Calculated properties

crystal; space group; functional; remark; net magnetization [μB/atom]
Co1 F6 Li1 Ni1; #102; r²SCAN+U; -; 0.00
vacancy-ordered double perovskite thallium zirconium chloride; #225; HSEsol; -; 0.00
Li2 Ni2 O6 Te1; #8; HSE06; -; 0.00
Rb2(OH)2·H2O; #101; r²SCAN+rVV10; -; 0.00
Cd1 La1 O1 P1; #129; r²SCAN; -; 0.00
Bi2 Mn5 O12; #148; r²SCAN; the magnetic order is undecided; 0.37
Cs4PdBr2; I-42d; r²SCAN+rVV10; -; 0.00
F3 Pd1 Rb1; #166; HSE06; -; 0.20
Ba1 Bi1 F1 Ir1; #129; r²SCAN; -; 0.00
LiMg2CoH4; I-42m; PBE; -; 0.00
K1 O6 U1 V1; #67; r²SCANh; -; 0.00
Fe3 Pd1; #127; r²SCAN; -; 2.28
K1 La1 Te2; #166; HSEsol; -; 0.00
cubic nitrogen dioxide; -; r²SCAN+rVV10; -; 0.00
Ag1 Mn1 Te2 Tl1; #119; r²SCAN+rVV10; -; 0.00
Ba1 Ru2 Sn2; #70; r²SCAN; -; 0.00
Ti4NiCd; P4/mmm; PBE; -; 0.00
YbLuCd2; Fm-3m; r²SCAN; -; 0.00
gold(I) iodide (AuI); #138; r²SCAN; -; 0.00
Al9 Mn8 Si7; #99; r²SCAN; the magnetic order is undecided; 0.04
Cl1 F5 I2 Si1; #8; r²SCAN+D4; -; 0.00
Ge6 Lu4 Os7; #229; PBE; -; 0.00
Cl5 La4 Rh1; #71; r²SCAN+rVV10; -; 0.00
Ag2 Ba2 Co1 O2 Se2; #139; r²SCAN; -; 0.00
Mg1 Na1 P1 S4; #82; r²SCAN; -; 0.00
GeSi3O8; P-4; r²SCAN; -; 0.00
Fe6 Ni1 Rh1; #139; r²SCAN; -; 2.38
LaNi3; R-3m; r²SCAN; the magnetic order is undecided; 0.07
Cl2 F1 K1 Mn1; #123; r²SCAN+U; -; 0.00
rubidium hexachloroplumbate (Rb2PbCl6); #225; r²SCAN; -; 0.00
Ag4 Hf3 Sn4; #215; r²SCAN; -; 0.00
Cs2ClF2; I4/mcm; r²SCAN; -; 0.00